First-principles data

| crystal | system | theory | remark | oxygen-17 quadrupolar coupling C_Q [MHz] | EFG asymmetry parameter η |
|---|---|---|---|---|---|
| amorphous InGaZnO4 (cooled at 270 K/ps) | O atom (bonded to 2 In and 2 Zn; 2.96 Å from the defect) at interstitial H (charge +1; as a hydroxyl; nearest metals Zn at 2.4 Å, Zn at 2.5 Å, Zn at 2.6 Å, Ga at 2.6 Å and In at 2.6 Å) | r²SCAN | such values missed their lab check; a learned potential made the glass | -2.12 | 0.28 |